Calculated properties

Q: What does r2SCAN meta-GGA give for Ti diffusion by exchange with a vacancy in Ni2Al3 (space group P-3m1) (on the Ni sublattice, in a pair with one Ni vacancy)?
A: The Bader atomic charge of titanium in the transition-state configuration is 1.05 e, the Ti magnetic moment at the saddle point is 0 Bohr magnetons, the saddle-point relaxation volume is 10.1 Å3, the d_min(Ti-Ni) at the TS is 2.55 Å and the d_min(Ti-Al) at the TS is 2.56 Å.

Task: estimate the r2SCAN on r2SCAN+rVV10 geometries result for a surface Ti atom (bonded to H and 5 N; 0.1 Å above the adsorbate-free surface's top heavy atom) beside the adsorbed product of the step MeOH → OMe* + H* (MeOH dissociates at a bond to H) on bare TiN (100) substrate (at a coverage of 0.86/nm²) (remark: the program warned about the relaxation's electronic state; the product may have lower forms).
Answer: ground-state QTAIM charge of Ti 1.89 e and Bader charge on Ti in the core-hole state, including the charge of the hole 1.50 e

Task: estimate the r2SCAN meta-GGA result for the Al-Ti pair (Al_Ga–Ti_Ga) in beta-Ga2O3 (space group C2/m) (charge +1, on the Ga site with 6 O at 1.94 to 2.07 Å, atom: Ti with 6 O at 1.88 to 2.11 Å, part of the defect).
Answer: Ti Bader charge q (ground state) 2.34 e

Task: estimate the r2SCAN meta-GGA result for an additional Ti atom in F-doped silica glass (SiOF) with 7% F (q = +3, ensemble mean over amorphous models, lowest-energy site in each) (remark: the glass is a bond-switching model).
Answer: QTAIM charge of Ti 2.06 e and net spin moment 1 Bohr magnetons

Q: What does r2SCAN on r2SCAN+rVV10 geometries give for a surface Ti atom (bonded to 5 O, and to N of the adsorbate; 0.6 Å below the adsorbate-free surface's top heavy atom; one of 3 alike) beside the adsorbed product of the step Ta(NMe2)5 → Ta(NMe2)4* + NMe2* on clean anatase-TiO2(101) slab (at a coverage of 0.86/nm²) (remark: the product may have lower forms; less sure, as electrons probably drifted into a level that the hole pulls down)?
A: The Bader charge on Ti in the core-hole state, including the charge of the hole is 2.04 e.

Task: estimate the r2SCAN meta-GGA result for Ti diffusion by exchange with a vacancy in Ni2Si (space group Pnma) (Ni sublattice, paired with V_Ni, lattice parameters b < a < c).
Answer: Bader charge on Ti in the most stable configuration 1.42 e, m_Ti, lowest-energy state 0 Bohr magnetons, relaxation volume Ω_rel of the lowest-energy state 2.2 Å3, nearest titanium-silicon separation in the lowest-energy state 2.54 Å and nearest titanium-nickel separation in the lowest-energy state 2.56 Å

Q: What does r2SCAN meta-GGA give for a Ti atom (bonded to 1 O at 1.84 Å and 5 N at 2.10 to 2.22 Å; bonded to the added O; in the electrode's outer plane) at interstitial O (1.8 Å into the amorphous SiO2 from the electrode's outer plane) in a stack of sandwich of non-crystalline SiO2 between TiN(001) slabs (oxygen content raised by 1.7 atoms per nm²) (remark: one small model of the interface)?
A: The ground-state QTAIM charge of Ti is 2.05 e.

Task: estimate the r2SCAN meta-GGA result for Ti_W in a-W50Si20N30 (site average) (remark: a learned potential made the glass).
Answer: QTAIM charge of Ti 1.54 e, V_B(Ti) 9.2 Å3, atomic magnetic moment of Ti 0 Bohr magnetons and distance from Ti to its nearest neighbor 1.98 Å

Q: What does r2SCAN on r2SCAN+rVV10 geometries give for a surface Ti atom (bonded to 8 Si, and to S of the adsorbate; level with the adsorbate-free surface's top heavy atom) beside reacted SO2 (split into 2 × O (on Si and Ti) and S (on Si and Ti)) on bare C54-TiSi2(001) (coverage 0.64 per nm²) (remark: the thin slab distorts; the surface is metastable, as it has a lower form; other products may be lower)?
A: The ground-state QTAIM charge of Ti is 1.31 e and the Bader charge on Ti in the core-hole state, including the charge of the hole is 0.90 e.

Q: What does r2SCAN meta-GGA give for a Ti atom (bonded to 2 C at 2.12 to 2.17 Å, 1 O at 2.13 Å and 2 Al at 2.78 to 2.92 Å; bonded to the added C; in the electrode's outer plane) at interstitial C (0.5 Å outside the electrode's outer plane) in a stack of monoclinic HfO2(001) sandwiched between Ti3AlC(001) electrodes (remark: one small model of the interface; the stack's own moments are left out)?
A: The ground-state QTAIM charge of Ti is 1.29 e.

Q: What does r2SCAN on r2SCAN+rVV10 geometries give for a Ti atom (in C6H18N3Ti; bonded to 3 N, and to O of the surface) of the adsorbed product of the step O-H* + Ti(NMe2)4 → O-Ti(NMe2)3* + HNMe2 on Ge(100)-(2×1), with one OH and one H on each dimer, and every OH on the same side of the row (coverage 0.78 per nm²) (remark: the product may have lower forms; less sure, as electrons probably drifted into a level that the hole pulls down)?
A: The Bader charge on Ti in the core-hole state, including the charge of the hole is 1.81 e and the ΔN_Bader of the adsorbate (core-hole state minus ground state, overestimates charge transfer) is 0.37.